{"compound": "gas-phase ion-pair dissociation e⁻ + C3F6 → CF2CFCF2⁺ + F⁻ + e⁻", "system": "parent molecule: hexafluoropropene", "method": "CCSD(T)//ωB97X-D3(BJ)", "remark": "not checked against measurements", "thermochemical threshold energy at 0 K [eV]": 9.62}
{"compound": "reaction Ir(CO)(PF3)(g) + e⁻ → Ir(CO)⁻(g) + PF3(g)", "method": "r2SCAN-D4//ωB97X-D3(BJ)", "remark": "not checked against measurements; includes a large, rough spin-orbit shift", "thermochemical threshold energy at 0 K [eV]": 0.67}
{"compound": "gas-phase dissociative ionization e⁻ + AlMe3(NCMe) → AlMe3⁺ + MeCN + 2 e⁻", "system": "NCMe: acetonitrile", "method": "r2SCAN-D4//ωB97X-D3(BJ)", "remark": "not checked against measurements", "thermochemical threshold energy at 0 K [eV]": 9.43}
{"compound": "electron-induced dipolar dissociation (DD) of an isolated SnO molecule into Sn⁺ and O⁻", "method": "ωB97M-V//ωB97X-D3(BJ)", "remark": "not checked against measurements; unsure, as CCSD(T) disagrees", "thermochemical threshold energy at 0 K [eV]": 10.81}
{"compound": "gas-phase dissociative ionization e⁻ + GeMe(OMe)2 → GeMe(OMe) + OCH3⁺ (rearranged) + 2 e⁻", "method": "ωB97M-V//ωB97X-D3(BJ)", "remark": "not checked against measurements", "thermochemical threshold energy at 0 K [eV]": 9.21}
{"compound": "the gas-phase dissociative ionization e⁻ + BBr3(NCMe) → BBr3 + MeCN⁺ + 2 e⁻", "system": "NCMe: acetonitrile", "method": "PBE0-D3(BJ)//ωB97X-D3(BJ)", "remark": "not checked against measurements", "thermochemical threshold energy at 0 K [eV]": 12.34}
{"compound": "e + CF3COF → F + CF2CFO+ + 2e (dissociative ionization, gas phase)", "system": "parent molecule: trifluoroacetyl fluoride", "method": "B2GP-PLYP-D3(BJ)//ωB97X-D3(BJ)", "remark": "this method's mean absolute error is over its lab check's limit", "thermochemical threshold energy at 0 K [eV]": 14.42}
{"compound": "dissociative ionization of gaseous TaHCl into TaH + Cl⁺ + 2 e⁻ by electron impact", "method": "CCSD(T)//ωB97X-D3(BJ)", "remark": "not checked against measurements; includes a large, rough spin-orbit shift; a ground state's spin is unsure", "thermochemical threshold energy at 0 K [eV]": 17.62}
{"compound": "the gas-phase dissociative electron attachment e⁻ + MnH2 → MnH + H⁻", "method": "CCSD(T)//ωB97X-D3(BJ)", "remark": "not checked against measurements; a ground state's spin is unsure", "thermochemical threshold energy at 0 K [eV]": 2.27}
{"compound": "the gas-phase ion-pair formation e⁻ + SiHMe2Cl → SiHMeCl⁺ + CH3⁻ + e⁻", "method": "ωB97M-V//ωB97X-D3(BJ)", "remark": "not checked against measurements", "thermochemical threshold energy at 0 K [eV]": 11.05}
{"compound": "gas-phase dissociative electron attachment e⁻ + SiHEt2 → SiEt2 + H⁻", "method": "r2SCAN-D4//ωB97X-D3(BJ)", "remark": "not checked against measurements", "thermochemical threshold energy at 0 K [eV]": 2.35}
{"compound": "gas-phase ion-pair formation e⁻ + C5Me5H → C9H13⁺ (SMILES CC1=C(C)C(C)=C(C)[CH]1) + CH3⁻ + e⁻", "system": "parent molecule: pentamethylcyclopentadiene", "method": "B2GP-PLYP-D3(BJ)//ωB97X-D3(BJ)", "remark": "not checked against measurements; a ground state's spin is unsure", "thermochemical threshold energy at 0 K [eV]": 9.90}